[ωB97X-D3(BJ)] gaseous Ta(OMe)3, name: trimethoxotantalum: zero-point energy = 3.402 eV
[ωB97X-D3(BJ)] gaseous POCl3, name: phosphoryl chloride: zero-point energy = 0.274 eV, lowest harmonic wavenumber = 191 cm-1, highest harmonic wavenumber = 1358 cm-1
[ωB97X-D3(BJ)] gaseous Mo(NMe2)3⁻, triplet, anion of: tris(dimethylamido)molybdenum: zero-point energy = 6.586 eV
[ωB97X-D3(BJ)] gaseous GaBr2I, name: dibromoiodogallium: zero-point energy = 0.073 eV
[ωB97X-D3(BJ)] gaseous TiCp(NMe2), name: (cyclopentadienyl)(dimethylamido)titanium: zero-point energy = 4.505 eV
[ωB97X-D3(BJ)] gaseous Sb(OMe)3, name: trimethoxoantimony: zero-point energy = 3.430 eV
[ωB97X-D3(BJ)] gaseous GaMe(OMe), name: methoxo(methyl)gallium: zero-point energy = 2.094 eV
[ωB97X-D3(BJ)] gaseous V(vinyl)Cl3⁺, triplet, rearranged, cation of: trichloro(vinyl)vanadium: zero-point energy = 1.302 eV
[ωB97X-D3(BJ)] gaseous WF5(OSiMe3)⁺, doublet, cation of: pentafluoro(trimethylsiloxo)tungsten: zero-point energy = 3.426 eV
[ωB97X-D3(BJ)] gaseous Htfac⁺, doublet, rearranged, cation of: trifluoroacetylacetone (enol): zero-point energy = 2.700 eV
[ωB97X-D3(BJ)] gaseous OsO2⁻, doublet, anion of: osmium dioxide: zero-point energy = 0.132 eV
[ωB97X-D3(BJ)] gaseous ZrCl3(OAc)⁻, doublet, anion of: (acetato)trichlorozirconium: zero-point energy = 1.482 eV
[ωB97X-D3(BJ)] gaseous B(OH2), name: aquaboron (remark: the neutral has a lower form): zero-point energy = 0.637 eV
[ωB97X-D3(BJ)] gaseous Y(MeCp)2⁺, singlet, cation of: bis(methylcyclopentadienyl)yttrium: zero-point energy = 6.130 eV
[ωB97X-D3(BJ)] gaseous Mo(EtCp)⁺, triplet, rearranged, cation of: (ethylcyclopentadienyl)molybdenum: zero-point energy = 3.829 eV
[ωB97X-D3(BJ)] gaseous ZnMe(SMe)⁺, doublet, cation of: (methanethiolato)(methyl)zinc: zero-point energy = 2.017 eV